First-principles data

## clean MgO(100) surface, N atom (bonded to 2 C and Si, and to Mg of the surface) of intact adsorbed SiH3(NMe2), adsorbate coverage of 0.71 per nm²
r²SCAN+rVV10 results
bond length N-C: 1.46 Å
bond length N-Si: 1.79 Å
bond length N-Mg (to the surface): 2.43 Å
height above the adsorbate-free surface's top heavy atom: 2.4 Å

## aminated (001) surface of monoclinic HfO<sub>2</sub> with 3.8 bridging NH<sub>2</sub> and 3.8 bridging OH groups per nm², N atom (bonded to 2 C, and to Hf of the surface) of intact adsorbed pyridine, adsorbate coverage of 0.95 per nm²
r²SCAN+rVV10 results
remark: the surface is metastable, as it has a lower form
bond length N-C: 1.34 Å
bond length N-Hf (to the surface): 2.64 Å
height above the adsorbate-free surface's top heavy atom: 1.3 Å

## OH-terminated amorphous InGaZnO<sub>4</sub> (6.9 OH nm⁻²), N atom (in C8H18N2W; bonded to C and W, and to Ga of the surface) of the adsorbed product of the step O-H* + O-W(NtBu)2(NMe2)* → (O)2W(NtBu)2* + HNMe2 (earlier: W(NtBu)2(NMe2)2 binds at O-H and loses NMe2 as HNMe2), adsorbate coverage of 0.86 per nm²
r²SCAN+rVV10 results
remark: one small patch, and a learned potential made the glass; the surface is metastable, as it has a lower form; the product may have lower forms
bond length N-C: 1.49 Å
bond length N-W: 1.94 Å
bond length N-Ga (to the surface): 1.90 Å
height above the adsorbate-free surface's top heavy atom: 0.4 Å

## bare anatase-phase TiO<sub>2</sub> (101) substrate, N atom (in C2H6N; bonded to 2 C, and to Ti of the surface) of the adsorbed product of the step Ta(NMe2)5 → Ta(NMe2)4* + NMe2*, adsorbate coverage of 0.86 per nm²
r²SCAN+rVV10 results
remark: the product may have lower forms
bond length N-C: 1.45 Å
bond length N-Ti (to the surface): 1.94 Å
height above the adsorbate-free surface's top heavy atom: 1.5 Å

## amorphous SiO2 with 4.1 F per nm², N atom (bonded to C and Mo; one of 2 alike) of intact adsorbed Mo(NtBu)2(NMe2)2, coverage 0.69 per nm²
r²SCAN+rVV10 results
remark: one small patch, and a learned potential made the glass; the surface is metastable, as it has a lower form
bond length N-C: 1.44 Å
bond length N-Mo: 1.74 Å
height above the adsorbate-free surface's top heavy atom: 1.4 Å